DFT results

At the transition-state theory on optB88-vdW//r2SCAN+rVV10 level, the reaction CCTBA → Co2(CO)5(C6H10)* + CO (CCTBA = dicobalt hexacarbonyl tert-butylacetylene) on amorphous SiO2 with 4.1 OH per nm² (1.45 nm² cell, gas at 10 Pa) (remark: r2SCAN+rVV10 missed its lab check on sticking probabilities; a lower path may exist; one patch of a glass that a learned potential made; the saddle may be that of another motion; the slab has a lower form) shows a log10 of the net rate per site in s⁻¹ at 150 °C, ignoring competing reactions of -5.5, a log10 of the net rate per site in s⁻¹ at 250 °C, ignoring competing reactions of -4.5, a log10 of the net rate per site in s⁻¹ at 350 °C, ignoring competing reactions of -3.8 and a log10 of the net rate per site in s⁻¹ at 450 °C, ignoring competing reactions of -3.3.